DFT results

r2SCAN + SOC + Boltzmann transport with a constant mean free path predicts that PdBi (Cmc21) (r2SCAN structure, axes b < a < c) (remark: the same calculation in r2SCAN missed its lab check) has a low-field ordinary Hall constant at 295 K for a field applied along the a direction (positive if hole-like) of 1.33 ×10⁻¹⁰ m³/C, an ordinary low-field Hall coefficient RH for B ∥ b at 295 K (negative for electrons) of 1.45 ×10⁻¹⁰ m³/C, an initial slope dρ_H/dB of the ordinary Hall resistivity at 295 K for B ∥ c (negative if electron-like) of 2.65 ×10⁻¹⁰ m³/C and an orientationally averaged weak-field ordinary Hall coefficient at 295 K of 1.81 ×10⁻¹⁰ m³/C.

r2SCAN + Boltzmann transport with a constant mean free path gives the Al-Ni-Sc compound Al₂NiSc (Cmcm) (r2SCAN-relaxed structure, a < c < b) (remark: this method missed its lab check; a component's sign depends on the scattering that is assumed; so anisotropic that a polycrystal's value can lie far from the mean) a low-field ordinary Hall constant at 295 K for a field applied along the a direction (positive if hole-like) of 1.35 ×10⁻¹⁰ m³/C, an ordinary low-field Hall coefficient RH for B ∥ b at 295 K (negative for electrons) of 3.93 ×10⁻¹⁰ m³/C, an initial slope dρ_H/dB of the ordinary Hall resistivity at 295 K for B ∥ c (negative if electron-like) of 1.52 ×10⁻¹⁰ m³/C and an orientationally averaged weak-field ordinary Hall coefficient at 295 K of 2.27 ×10⁻¹⁰ m³/C.

PBEsol + Boltzmann transport with a constant relaxation time predicts that Sr₂Cu₆P₅ (strontium copper phosphide) (I4/mmm) (at the r2SCAN equilibrium geometry) (remark: the same calculation in r2SCAN missed its lab check on Hall coefficients for a constant mean free path) has a low-field ordinary Hall constant at 295 K for a field applied along the a direction (positive if hole-like) of 8.70 ×10⁻¹⁰ m³/C, an initial slope dρ_H/dB of the ordinary Hall resistivity at 295 K for B ∥ c (negative if electron-like) of -0.859 ×10⁻¹⁰ m³/C and an orientationally averaged weak-field ordinary Hall coefficient at 295 K of 5.51 ×10⁻¹⁰ m³/C.

PBEsol + Boltzmann transport with a constant mean free path gives SrPd₂Si₂ (strontium palladium silicide) (I4/mmm) (at the r2SCAN equilibrium geometry) (remark: the same calculation in r2SCAN missed its lab check; a component's sign depends on the scattering that is assumed) a low-field ordinary Hall constant at 295 K for a field applied along the a direction (positive if hole-like) of 0.177 ×10⁻¹⁰ m³/C, an initial slope dρ_H/dB of the ordinary Hall resistivity at 295 K for B ∥ c (negative if electron-like) of 0.727 ×10⁻¹⁰ m³/C and an orientationally averaged weak-field ordinary Hall coefficient at 295 K of 0.360 ×10⁻¹⁰ m³/C.

r2SCAN + SOC + Boltzmann transport with a constant mean free path predicts that Sc3RhC4 (Immm) (r2SCAN structure, axes a < b < c) (remark: the same calculation in r2SCAN missed its lab check; the lattice has imaginary phonons at 295 K in one or more functionals; a component's sign depends on the scattering that is assumed; so anisotropic that a polycrystal's value can lie far from the mean) has a low-field ordinary Hall constant at 295 K for a field applied along the a direction (positive if hole-like) of -3.41 ×10⁻¹⁰ m³/C, an ordinary low-field Hall coefficient RH for B ∥ b at 295 K (negative for electrons) of 6.69 ×10⁻¹⁰ m³/C, an initial slope dρ_H/dB of the ordinary Hall resistivity at 295 K for B ∥ c (negative if electron-like) of 3.06 ×10⁻¹⁰ m³/C and an orientationally averaged weak-field ordinary Hall coefficient at 295 K of 2.11 ×10⁻¹⁰ m³/C.

r2SCAN + SOC + Boltzmann transport with a constant mean free path gives CaNi4Sn2 (I4/mcm) (r2SCAN structure) (remark: the same calculation in r2SCAN missed its lab check; so anisotropic that a polycrystal's value can lie far from the mean) a low-field ordinary Hall constant at 295 K for a field applied along the a direction (positive if hole-like) of -2.04 ×10⁻¹⁰ m³/C, an initial slope dρ_H/dB of the ordinary Hall resistivity at 295 K for B ∥ c (negative if electron-like) of -4.36 ×10⁻¹⁰ m³/C and an orientationally averaged weak-field ordinary Hall coefficient at 295 K of -2.81 ×10⁻¹⁰ m³/C.

r2SCAN + Boltzmann transport with a constant mean free path predicts that LaPd2Ga3 (P6/mmm) (r2SCAN structure) (remark: this method missed its lab check; the bands' parts of the mean Hall coefficient nearly cancel, so unequal scattering could change even its sign) has a low-field ordinary Hall constant at 295 K for a field applied along the a direction (positive if hole-like) of 1.14 ×10⁻¹⁰ m³/C, an initial slope dρ_H/dB of the ordinary Hall resistivity at 295 K for B ∥ c (negative if electron-like) of 1.26 ×10⁻¹⁰ m³/C and an orientationally averaged weak-field ordinary Hall coefficient at 295 K of 1.18 ×10⁻¹⁰ m³/C.

LAK + Boltzmann transport with a constant mean free path gives Ti₂AlN (titanium aluminum nitride) (P6₃/mmc) (at the r2SCAN equilibrium geometry) (remark: the same calculation in r2SCAN missed its lab check) a low-field ordinary Hall constant at 295 K for a field applied along the a direction (positive if hole-like) of -0.083 ×10⁻¹⁰ m³/C, an initial slope dρ_H/dB of the ordinary Hall resistivity at 295 K for B ∥ c (negative if electron-like) of -2.20 ×10⁻¹⁰ m³/C and an orientationally averaged weak-field ordinary Hall coefficient at 295 K of -0.790 ×10⁻¹⁰ m³/C.

r2SCAN + SOC + Boltzmann transport with a constant mean free path gives Ba3Cd2As4 (C2/m) (r2SCAN structure, axes b < c < a) (remark: the same calculation in r2SCAN missed its lab check; without dispersion, so weakly bound layers or chains may lie too far apart; its Fermi surface is small, so slight doping could change this greatly; it has a gap, or nearly one, in some functional, so may be no metal; a component's sign depends on the scattering that is assumed; so anisotropic that a polycrystal's value can lie far from the mean) an orientationally averaged weak-field ordinary Hall coefficient at 295 K of 100 ×10⁻¹⁰ m³/C.

r2SCAN + Boltzmann transport with a constant mean free path predicts that the Sc-Be compound ScBe₅ (P6/mmm) (at the r2SCAN equilibrium geometry) (remark: this method missed its lab check) has a low-field ordinary Hall constant at 295 K for a field applied along the a direction (positive if hole-like) of 2.36 ×10⁻¹⁰ m³/C, an initial slope dρ_H/dB of the ordinary Hall resistivity at 295 K for B ∥ c (negative if electron-like) of 0.187 ×10⁻¹⁰ m³/C and an orientationally averaged weak-field ordinary Hall coefficient at 295 K of 1.64 ×10⁻¹⁰ m³/C.

LAK + Boltzmann transport with a constant relaxation time gives the Au-Al compound AuAl (P2₁/m) (relaxed using the r2SCAN functional, b the shortest axis and c the longest) (remark: the same calculation in r2SCAN missed its lab check on Hall coefficients for a constant mean free path; a component's sign depends on the scattering that is assumed; so anisotropic that a polycrystal's value can lie far from the mean) an orientationally averaged weak-field ordinary Hall coefficient at 295 K of 0.080 ×10⁻¹⁰ m³/C.

r2SCAN + SOC + Boltzmann transport with a constant relaxation time gives the Nb-Ga compound Nb₅Ga₃ (I4/mcm) (at the r2SCAN equilibrium geometry) (remark: the same calculation in r2SCAN missed its lab check on Hall coefficients for a constant mean free path; a component's sign depends on the scattering that is assumed; may not be converged; so anisotropic that a polycrystal's value can lie far from the mean) a low-field ordinary Hall constant at 295 K for a field applied along the a direction (positive if hole-like) of 3.68 ×10⁻¹⁰ m³/C, an initial slope dρ_H/dB of the ordinary Hall resistivity at 295 K for B ∥ c (negative if electron-like) of 0.623 ×10⁻¹⁰ m³/C and an orientationally averaged weak-field ordinary Hall coefficient at 295 K of 2.66 ×10⁻¹⁰ m³/C.

PBEsol + Boltzmann transport with a constant relaxation time predicts that Pd3S (Cmcm) (r2SCAN structure, axes b < c < a) (remark: the same calculation in r2SCAN missed its lab check on Hall coefficients for a constant mean free path; the mean Hall coefficient's sign depends on the scattering that is assumed; so anisotropic that a polycrystal's value can lie far from the mean) has a low-field ordinary Hall constant at 295 K for a field applied along the a direction (positive if hole-like) of -7.66 ×10⁻¹⁰ m³/C, an ordinary low-field Hall coefficient RH for B ∥ b at 295 K (negative for electrons) of 2.35 ×10⁻¹⁰ m³/C, an initial slope dρ_H/dB of the ordinary Hall resistivity at 295 K for B ∥ c (negative if electron-like) of -0.422 ×10⁻¹⁰ m³/C and an orientationally averaged weak-field ordinary Hall coefficient at 295 K of -1.91 ×10⁻¹⁰ m³/C.

r2SCAN + SOC + Boltzmann transport with a constant mean free path gives ZrPdGe (Pnma) (r2SCAN structure, axes b < a < c) (remark: the same calculation in r2SCAN missed its lab check; its Fermi surface is small, so slight doping could change this greatly) a low-field ordinary Hall constant at 295 K for a field applied along the a direction (positive if hole-like) of -293 ×10⁻¹⁰ m³/C, an ordinary low-field Hall coefficient RH for B ∥ b at 295 K (negative for electrons) of 98.7 ×10⁻¹⁰ m³/C, an initial slope dρ_H/dB of the ordinary Hall resistivity at 295 K for B ∥ c (negative if electron-like) of 93.6 ×10⁻¹⁰ m³/C and an orientationally averaged weak-field ordinary Hall coefficient at 295 K of -33.5 ×10⁻¹⁰ m³/C.

r2SCAN + Boltzmann transport with a constant relaxation time predicts that HfIr3 (Pm-3m) (r2SCAN structure) (remark: this method missed its lab check on Hall coefficients for a constant mean free path) has a weak-field ordinary Hall coefficient at 295 K of 2.12 ×10⁻¹⁰ m³/C.

r2SCAN + Boltzmann transport with a constant mean free path predicts that the Lu-Zn-Sn compound LuZnSn₂ (P4/nmm) (at the r2SCAN equilibrium geometry) (remark: this method missed its lab check) has a low-field ordinary Hall constant at 295 K for a field applied along the a direction (positive if hole-like) of 3.03 ×10⁻¹⁰ m³/C, an initial slope dρ_H/dB of the ordinary Hall resistivity at 295 K for B ∥ c (negative if electron-like) of 2.10 ×10⁻¹⁰ m³/C and an orientationally averaged weak-field ordinary Hall coefficient at 295 K of 2.72 ×10⁻¹⁰ m³/C.

RPBE + Boltzmann transport with electron-phonon scattering predicts that fcc Li (remark: the same calculation in r2SCAN missed its lab check on Hall coefficients for a constant mean free path) has a weak-field ordinary Hall coefficient at 295 K of -1.26 ×10⁻¹⁰ m³/C and a Hall mobility limited by electron-phonon scattering at T = 295 K of 14 cm2/V·s.

PBEsol + Boltzmann transport with a constant mean free path gives LaAuGe (lanthanum gold germanide) (P6₃mc) (at the r2SCAN equilibrium geometry) (remark: the same calculation in r2SCAN missed its lab check; the mean Hall coefficient's sign depends on the scattering that is assumed; so anisotropic that a polycrystal's value can lie far from the mean) a low-field ordinary Hall constant at 295 K for a field applied along the a direction (positive if hole-like) of -11.2 ×10⁻¹⁰ m³/C, an initial slope dρ_H/dB of the ordinary Hall resistivity at 295 K for B ∥ c (negative if electron-like) of -3.59 ×10⁻¹⁰ m³/C and an orientationally averaged weak-field ordinary Hall coefficient at 295 K of -8.63 ×10⁻¹⁰ m³/C.

HSE06 + Boltzmann transport with a constant mean free path gives LaPd₃S₄ (lanthanum palladium sulfide) (Pm3̄n) (at the r2SCAN equilibrium geometry) (remark: the same calculation in r2SCAN missed its lab check; the mean Hall coefficient's sign depends on the scattering that is assumed) a weak-field ordinary Hall coefficient at 295 K of 4.66 ×10⁻¹⁰ m³/C.

PBEsol + Boltzmann transport with a constant mean free path gives Ti₃B₄ (titanium boride) (Immm) (relaxed using the r2SCAN functional, a the shortest axis and c the longest) (remark: the same calculation in r2SCAN missed its lab check; so anisotropic that a polycrystal's value can lie far from the mean) a low-field ordinary Hall constant at 295 K for a field applied along the a direction (positive if hole-like) of 2.79 ×10⁻¹⁰ m³/C, an ordinary low-field Hall coefficient RH for B ∥ b at 295 K (negative for electrons) of 0.890 ×10⁻¹⁰ m³/C, an initial slope dρ_H/dB of the ordinary Hall resistivity at 295 K for B ∥ c (negative if electron-like) of -0.343 ×10⁻¹⁰ m³/C and an orientationally averaged weak-field ordinary Hall coefficient at 295 K of 1.11 ×10⁻¹⁰ m³/C.

HSE06 + Boltzmann transport with a constant mean free path gives ZrSi2 (Cmcm) (r2SCAN structure, axes c < a < b) (remark: the same calculation in r2SCAN missed its lab check; a component's sign depends on the scattering that is assumed; so anisotropic that a polycrystal's value can lie far from the mean) a low-field ordinary Hall constant at 295 K for a field applied along the a direction (positive if hole-like) of -18.4 ×10⁻¹⁰ m³/C, an ordinary low-field Hall coefficient RH for B ∥ b at 295 K (negative for electrons) of -5.31 ×10⁻¹⁰ m³/C, an initial slope dρ_H/dB of the ordinary Hall resistivity at 295 K for B ∥ c (negative if electron-like) of -20.3 ×10⁻¹⁰ m³/C and an orientationally averaged weak-field ordinary Hall coefficient at 295 K of -14.7 ×10⁻¹⁰ m³/C.

LAK + Boltzmann transport with a constant mean free path predicts that half-Heusler MgAgSb (at the r2SCAN equilibrium geometry) (remark: the same calculation in r2SCAN missed its lab check; without dispersion, so weakly bound layers or chains may lie too far apart; the mean Hall coefficient's sign depends on the scattering that is assumed) has a weak-field ordinary Hall coefficient at 295 K of 0.752 ×10⁻¹⁰ m³/C.

r2SCAN + Boltzmann transport with electron-phonon scattering predicts that Hf₂SnC MAX phase (remark: this method missed its lab check on Hall coefficients for a constant mean free path) has a low-field ordinary Hall constant at 295 K for a field applied along the a direction (positive if hole-like) of -1.42 ×10⁻¹⁰ m³/C, an initial slope dρ_H/dB of the ordinary Hall resistivity at 295 K for B ∥ c (negative if electron-like) of -0.077 ×10⁻¹⁰ m³/C, an orientationally averaged weak-field ordinary Hall coefficient at 295 K of -0.971 ×10⁻¹⁰ m³/C and a Hall mobility μH limited by electron-phonon scattering (T = 295 K, from orientationally averaged quantities) of 6.4 cm2/V·s.

PBEsol + Boltzmann transport with a constant mean free path predicts that B2 NiAl (Pm3̄m) (at the r2SCAN equilibrium geometry) (remark: the same calculation in r2SCAN missed its lab check) has a weak-field ordinary Hall coefficient at 295 K of 0.580 ×10⁻¹⁰ m³/C.